First-principles data

hexagonal PbAs$_2$O$_6$ [P6$_3$/mcm] / r2SCAN / formation energy from the elements -1.39 eV per atom
tetragonal Ni$_3$Pt$_2$Te(001) slab [P4/nmm] / r2SCAN / surface energy σ 0.08 J/m^2